Formula  Symmetry  System  Theory  Remark  Result
MoPt₂  Immm  -3% uniaxial strain along [010]  optB88-vdW  without LO-TO splitting  highest-frequency Γ mode without LO–TO splitting 186 cm⁻¹
SrCaHgGe  I4̄m2  -  r2SCAN  -  ω_max(Γ) of the simulation cell 177.3 cm⁻¹; ΔH_mix relative to Sr₂HgGe (Fm3̄m) and Ca₂HgGe (Fm3̄m) 12.11 meV atom⁻¹
CaIn₂O₄  P2₁/m  -  PBEsol  -  static ε_r 14.4
LiVF₆  C2/m  -  r2SCAN  -  static ε_r 7.3